Computed values

compound & symmetry & case & theory & remark & result \\
\hline
BeZnSe2 & Pmc21 & (010) surface, 6.6 Å film & DFT-LDA & doubtful: it includes the strain energy of another functional's geometry & surface energy per unit area 0.53 J/m2 \\
monoclinic Ti$_{2}$CoIn(100) surface & C2/m & d$_{slab}$ = 12.3 Å & DFT-LDA & - & work function Φ 3.03 eV \\
BaSrAl2 & Cmcm & (110) surface, 13.1 Å film & GGA-PBEsol & - & theoretical energy band gap 0.00 eV \\
cubic Sr$_{4}$AgAu$_{3}$Bi$_{4}$ & P$\bar{4}$3m & - & BLYP & - & atomic volume 33.4 Å³/atom \\